CuMg2P2O8 (P-1), 300 K by r²SCAN => cubic anharmonic force as a percentage of the harmonic force at classical thermal displacements 14, 100 × τ_4ph⁻¹/τ_total⁻¹ for heat-carrying modes 5, wave-like tunneling share of κ_L in percent 2
Y2Te3 (yttrium(III) telluride) (C2/m), 600 K by r2SCAN+rVV10 => cubic anharmonic force as a percentage of the harmonic force at classical thermal displacements 26, 100 × τ_4ph⁻¹/τ_total⁻¹ for heat-carrying modes 10, wave-like tunneling share of κ_L in percent 10